{"formula": "Pt-Cu compound PtCu6", "sg": "No. 148", "xc": "HSE06", "calculated band-gap energy [eV]": 0.00}
{"formula": "Gd2Ni8SiGe", "sg": "No. 71", "xc": "HSE06", "calculated band-gap energy [eV]": 0.00}
{"formula": "copper bismuth oxide CuBi3O6", "sg": "No. 10", "case": "(110) face, 12.6 Å film", "xc": "PBEsol", "calculated band-gap energy [eV]": 0.38}
{"formula": "Mg-Hf-Zr compound MgHf2Zr", "sg": "No. 99", "case": "(110) face, 8.8 Å film", "xc": "r²SCAN", "calculated band-gap energy [eV]": 0.00}